With r2SCAN+rVV10, we obtain for the etch step (*O)SiF3 + HF(g) + HF(g) → *OH + HF(g) + SiF4(g) (HF breaking the last Si-O back bond, with a second HF as the proton's relay; once the site has reacted with 1 HF) on amorphous SiO2 with 4.1 F per nm² (at the Si that starts bonded to F at 1.56, F at 1.57, F at 1.57 and O at 1.61 Å, whose 1.61 Å bond breaks, 1.45 nm² cell) (remark: one patch of a glass that a learned potential made; one site of one small amorphous model; the surface is metastable, as it has a lower form) a Si-F distance at the transition state (a bond that the reaction forms) of 1.84 Å, a F-H distance at the transition state (a bond that the reaction forms) of 1.13 Å, a O-H distance at the transition state (a bond that the reaction forms) of 1.21 Å, a F-H distance at the transition state (a bond that the reaction breaks, shorter of two) of 1.14 Å, a F-H distance at the transition state (a bond that the reaction breaks, longer of two) of 1.16 Å and a Si-O distance at the transition state (a bond that the reaction breaks) of 1.74 Å.

With r2SCAN+rVV10, we obtain for the etch step (*Si)2(*SiH)Si(OH) + HF(g) → (*Si)(*SiH)SiF(OH) + *SiH (HF breaking the Si-Si back bond) on Si(100)-(2×1):H with one H per dimer atom (1.18 nm² cell) a Si-F distance at the transition state (a bond that the reaction forms) of 2.09 Å, a Si-H distance at the transition state (a bond that the reaction forms) of 1.71 Å, a F-H distance at the transition state (a bond that the reaction breaks) of 1.32 Å, a Si-Si distance at the transition state (a bond that the reaction breaks) of 2.69 Å and a lower bound on the transition state's imaginary frequency of 951 cm-1.